Transverse speed of sound: calculated and measured

perovskite KCoF3 (Pm-3m)
- calculated, r2SCAN+U: 3.21 km/s
- expt.: 3.105 km/s (cubic perovskite, 298 K, isotropic Hill average of measured single-crystal elastic constants, ultrasonic pulse)

BN (F-43m)
- calculated, DFT (PBEsol): 10.52 km/s
- calculated, r2SCAN meta-GGA: 10.73 km/s
- calculated, DFT (PBE): 10.5 km/s
- expt.: 10780 m/s, or 10.78 km/s (zinc blende, average calculated from measured elastic moduli)
- expt.: 11200 m/s, or 11.2 km/s (zinc blende, orientational average, inelastic X-ray scattering)

scheelite-type PbMoO4
- calculated, r2SCAN meta-GGA: 1.96 km/s
- calculated, DFT (PBEsol): 1.959 km/s
- calculated, PET-OMat-S (machine-learned potential): 1.868 km/s
- expt.: 1.899 km/s (298 K, Hill average from single-crystal elastic constants, ultrasonic pulse)
- expt.: 1.876 km/s (298 K, Hill average from single-crystal elastic constants, ultrasonic pulse)

scheelite-type SrMoO4
- calculated, DFT-LDA: 2.69 km/s
- calculated, DFT (PBE): 2.6 km/s
- calculated, DFT (PBEsol): 2.66 km/s
- expt.: 2.712 km/s (Hill average from single-crystal elastic constants, ultrasonic pulse)
- expt.: 2.83 km/s (298 K, Hill average from single-crystal elastic constants, ultrasonic pulse)